Simulation summary

We ran r²SCAN0 on PbAs₂O₆ (#162) (same cell size and shape as PbV₂O₆) and found that its computed direct band gap is 4.769 eV.
We ran r²SCANh on Zn₂Si₂PSb₂As (#5) (+4.5% biaxial (001) strain at constant perpendicular cell length) and found that its computed direct band gap is 0.816 eV.
We ran HSE06 on AlGa₅B₂N₈ (#156) (under 12 GPa) and found that its computed direct band gap is 4.304 eV and its directionally averaged hole effective mass (harmonic mean) is 0.680 m0.
When VInO₄-III (under 15 GPa) is calculated with HSE06, the computed direct band gap is 3.943 eV.
When Ta₂MgBa₃O₉ (#164) (under 6 GPa) is calculated with HSE06, the computed direct band gap is 5.103 eV.
When AlAsSSe₃ (#1) ([010] axis strained uniaxially by +1.6%) is calculated with GW (G₀W₀@r²SCAN), the computed direct band gap is 2.643 eV.
We ran evGW0@r²SCAN on C₂H₂Cl₄ (#14) (under 1.5 GPa) and found that its computed direct band gap is 8.626 eV.
When Hg₃Mg₂SeSTe₃ (#20) (same cell size and shape as Mg₂Cd₃SeSTe₃) is calculated with GW (G₀W₀@r²SCAN), the computed direct band gap is 1.026 eV.
We ran HSE06 on HgCu₂SiS₄ (#121) (under 6 GPa) and found that its computed direct band gap is 1.853 eV and its directionally averaged hole effective mass (harmonic mean) is 0.587 m0.
When C₆I₂N₄S₂ (#14) (under 6 GPa) is calculated with HSE06+D3, the computed direct band gap is 1.121 eV.
When ScCsO₂ (#166) is calculated with HSE06, the computed direct band gap is 4.129 eV.
We ran r²SCANh on GaHg₂CuTe₄ (#121) and found that its computed direct band gap is 0.513 eV.
We ran GFN1-xTB (tight binding) on WS₂ (#187) (+0.75% (0001) biaxial strain) (remark: doubtful: it relaxed to a cell whose proportions differ from the given one's by over 8%) and found that its computed direct band gap is 2.033 eV. In experiments on unstrained WS2 (P63/mmc), the smallest direct gap is 2.0 eV (300 K, A exciton transition energy, exciton binding not added).
When BrI (#63) (-3% (001) biaxial strain) is calculated with HSE06+D3, the computed direct band gap is 2.443 eV, the strain-induced change in total energy is 2.035 meV atom⁻¹ and the direction-averaged in-plane stress σ_ip (positive for tension) is -0.213 GPa.
We ran r²SCAN+D3(BJ) on orthorhombic Sb₂S₃ (+0.75% (100) biaxial strain) and found that its computed direct band gap is 1.581 eV. Experiment gives unstrained Sb2S3 (Pnma) a smallest direct gap of 1.72 eV (single crystal, optical absorption).
When ordered Sn₀.₁Si₀.₄Ge₀.₅ (#44) (applied [100]–[001] shear of +6.75%) is calculated with r²SCAN0 (remark: doubtful), the computed direct band gap is 1.339 eV.